First-principles data

formula, symmetry, case, method, remark, maximum zone-center phonon frequency (no LO-TO splitting) [cm-1]
TiGe2O6, #21, -, SevenNet-0 (machine-learned potential), without LO-TO splitting, 974
2H-copper scandium oxide, #194, -, MACE-MPA-0 (machine-learned potential), without LO-TO splitting, 720
BaAuTeF, #129, -, PET-MAD-S 1.6+D3(BJ) (machine-learned potential), without LO-TO splitting, 218
C54 titanium disilicide, #70, at 12 GPa, DFT-LDA, without LO-TO splitting, 493
InGa2P2Sb, #44, -, PET-OMat-S (machine-learned potential), without LO-TO splitting, 337
hcp indium, #194, -, rev-vdW-DF2, without LO-TO splitting, 120
GaNbC2, P63mc, on the lattice of GaVC2, SevenNet-l3i5 (machine-learned potential), without LO-TO splitting, 789
BaSr2Zr3O9, P-3m1, -, rigid-ion Morse (force field), without LO-TO splitting, 947
Hg2STe, #160, -, r2SCAN meta-GGA, without LO-TO splitting, 235
CdI2-type platinum diselenide, -, -, r²SCAN+rVV10, doubtful: it relaxed to a cell whose proportions differ from the given one's by over 8%; without LO-TO splitting, 227
intermetallic TiWAl6, #65, -, PET-MAD-S 1.6 (machine-learned potential), without LO-TO splitting, 403
D03 Fe3Ga, #225, -, DFT (PBE), without LO-TO splitting, 274
TiRuNiGa, P4mm, -, PET-OMat-S (machine-learned potential), without LO-TO splitting, 318
Ga3P2As, P3m1, on the lattice of Al3P2As, DFT (PBEsol), without LO-TO splitting, 360
NaYAsBr, #160, +2% biaxial strain in the (0001) plane, r2SCAN meta-GGA, without LO-TO splitting, 199
boron antimonide, -, "2D sheet, +1% biaxial strain in its plane", DFT (PBE), without LO-TO splitting, 674
CoNiAs2 (cobalt nickel arsenide), #164, -, vdW-DF2, without LO-TO splitting, 244
L10 FePt, P4/mmm, -, DFT (PBE), without LO-TO splitting, 226
intermetallic NbW3, #221, -, PET-OMat-S (machine-learned potential), without LO-TO splitting, 228
AuGaBr4, C2/m, -, PET-OMat-S+D3(BJ) (machine-learned potential), without LO-TO splitting, 319
AuGaSeTe, #99, -, DFT (PBEsol), without LO-TO splitting, 186
HgZnSiTe4, #82, -, DFT (PBE), without LO-TO splitting, 340
matlockite-type SrFCl, P4/nmm, -, DFT (PBEsol), without LO-TO splitting, 309
HfSnO4 (hafnium tin oxide), #65, +2.4% biaxial strain in the (001) plane, DFT (PBEsol), without LO-TO splitting, 720